## TbMn$_{2}$Si$_{2}$ (terbium manganese silicide) (#139)
r2SCAN results
interband ε2 (0.5 eV): 42
interband ε2 (0.75 eV): 26
interband ε2 (1 eV): 26
interband ε2 (1.25 eV): 23
interband ε2 (1.5 eV): 22
interband ε2 (2 eV): 17

## Ni$_{3}$Be$_{2}$Si$_{2}$ (nickel beryllium silicide) (#160)
r2SCAN results
interband ε2 (0.5 eV): 51
interband ε2 (0.75 eV): 25
interband ε2 (1 eV): 23
interband ε2 (1.25 eV): 17
interband ε2 (1.5 eV): 18
interband ε2 (2 eV): 11

## SrCa$_{2}$Ag$_{2}$Sn$_{2}$ intermetallic (#166)
r2SCAN results
interband ε2 (3 eV): 12
interband ε2 (5 eV): 4.9

## ScMnRh$_{2}$ intermetallic (#123)
r2SCAN results
interband ε2 (3 eV): 12
interband ε2 (5 eV): 12

## Sc$_{2}$Ru$_{12}$Si$_{7}$ (scandium ruthenium silicide) (#174)
r2SCAN results
interband ε2 (3 eV): 17
interband ε2 (5 eV): 9.5

## Sc$_{2}$Co$_{2}$Ge (scandium cobalt germanide) (#71)
r2SCAN results
interband ε2 (3 eV): 14
interband ε2 (5 eV): 8.5

## Sc6Rh5Al (Immm)
r2SCAN results
interband ε2 (0.5 eV): 177
interband ε2 (0.75 eV): 75
interband ε2 (1 eV): 36
interband ε2 (1.25 eV): 21
interband ε2 (1.5 eV): 14
interband ε2 (2 eV): 8.4

## LiCaGe (lithium calcium germanide) (#62)
r2SCAN results
interband ε2 (3 eV): 9.5
interband ε2 (5 eV): 6.5

## HfPd$_{7}$Ge$_{2}$ (hafnium palladium germanide) (#139)
r2SCAN results
interband ε2 (0.5 eV): 17
interband ε2 (0.75 eV): 22
interband ε2 (1 eV): 15
interband ε2 (1.25 eV): 18
interband ε2 (1.5 eV): 22
interband ε2 (2 eV): 32

## Zr$_{8}$C$_{2}$N (#12)
r2SCAN results
interband ε2 (3 eV): 12
interband ε2 (5 eV): 8.5

## LaYIr$_{2}$Ga$_{2}$ intermetallic (#164)
r2SCAN results
interband ε2 (3 eV): 13
interband ε2 (5 eV): 5.8

## Ba$_{3}$In$_{2}$Ge$_{2}$ (barium indium germanide) (#71)
r2SCAN results
interband ε2 (0.5 eV): 7.5
interband ε2 (0.75 eV): 8.9
interband ε2 (1 eV): 12
interband ε2 (1.25 eV): 13
interband ε2 (1.5 eV): 12
interband ε2 (2 eV): 15

## Ti$_{5}$Te (titanium telluride) (#189)
r2SCAN results
interband ε2 (0.5 eV): 53
interband ε2 (0.75 eV): 53
interband ε2 (1 eV): 46
interband ε2 (1.25 eV): 32
interband ε2 (1.5 eV): 25
interband ε2 (2 eV): 32

## Cs2Pb2PaS6 (C2/m)
r2SCAN+rVV10 results
interband ε2 (3 eV): 4.1
interband ε2 (5 eV): 11

## VTiSi$_{2}$As$_{2}$ (#99)
r2SCAN results
interband ε2 (0.5 eV): 17
interband ε2 (0.75 eV): 20
interband ε2 (1 eV): 21
interband ε2 (1.25 eV): 15
interband ε2 (1.5 eV): 16
interband ε2 (2 eV): 24

## CoPd intermetallic (#166)
r2SCAN results
interband ε2 (3 eV): 11
interband ε2 (5 eV): 5.1